We ran r²SCAN on MgBeSi2As4 [I-4, no. 82] and found that its volume per atom is 21.2 Å3/atom.

We ran rev-vdW-DF2 on Hf3ZrTaS6Se4 [Cm, no. 8] and found that its volume per atom is 22.6 Å3/atom.

We ran HSE06 on Cd2HgSe2Te [Cm, no. 8] and found that its volume per atom is 31.1 Å3/atom.

When Pt4Zn2SiGe [Pm, no. 6] is calculated with PBEsol, the volume per atom is 15.8 Å3/atom.

When BaSr3Ir2O8 [Amm2, no. 38] is calculated with PBEsol, the volume per atom is 14.0 Å3/atom.

We ran LDA on TiW2Al9 [Fmmm] and found that its volume per atom is 14.6 Å3/atom.

We ran PBEsol on Ru2NiGa3 [P4/mmm, no. 123] and found that its volume per atom is 12.9 Å3/atom.

When Ta4IrRuAl6 [P-3m1, no. 164] is calculated with r²SCAN, the volume per atom is 15.3 Å3/atom.

We ran r²SCAN on ScIn5Sb2Te4 [P1, no. 1] and found that its volume per atom is 29.5 Å3/atom.

We ran PBEsol on Cs3PtO4 [I4/mmm, no. 139] and found that its volume per atom is 21.8 Å3/atom.

We ran PBEsol on Ga4PAs2Sb [P-4m2, no. 115] and found that its volume per atom is 23.4 Å3/atom.

We ran MS-B86bl on WMoNbC3 [Pm, no. 6] and found that its volume per atom is 10.7 Å3/atom.

We ran r2SCAN+D4 on Ga2SbAs [Cm, no. 8] and found that its volume per atom is 25.4 Å3/atom.

When SiCN2 [Pmn21] is calculated with PBEsol, the volume per atom is 8.9 Å3/atom.

When BaInP [Pnma, no. 62] is calculated with PBEsol, the volume per atom is 29.2 Å3/atom.

When Ir2ZnAl [P4/mmm, no. 123] is calculated with OFR2, the volume per atom is 13.4 Å3/atom.

When Sr2ZrTaO6 [Fm-3m, no. 225] is calculated with r²SCAN, the volume per atom is 13.7 Å3/atom.

We ran PET-MAD-S 1.6 (machine-learned potential) on PtAgBi6 [R-3, no. 148] (remark: doubtful: it relaxed to a cell whose proportions differ from the given one's by over 8%) and found that its volume per atom is 29.4 Å3/atom.

When Fe12CoNiPt2 [I4/mmm] is calculated with PBEsol, the volume per atom is 11.8 Å3/atom.

We ran HSE06 on Hg2NCl [P63/mmc, no. 194] and found that its volume per atom is 26.6 Å3/atom.

We ran PET-OMAD-S+D3(BJ) (machine-learned potential) on BiSb3SeTe5 [Cm, no. 8] and found that its volume per atom is 29.3 Å3/atom.

When Ca2LaInSe2S2 [P2/m, no. 10] is calculated with MS1, the volume per atom is 27.5 Å3/atom.

When cobalt monogermanide (CoGe) [Pnma, no. 62] is calculated with PET-OMat-S (machine-learned potential), the volume per atom is 13.3 Å3/atom.

When MnPt2Zn8 [Immm] is calculated with PBEsol (remark: not the ground state), the volume per atom is 14.1 Å3/atom.